We ran LDA on monoclinic CaFeOS (P21) (-1.2% biaxial strain parallel to (100)) and found that its largest spin moment on one atom is 3.355 μB.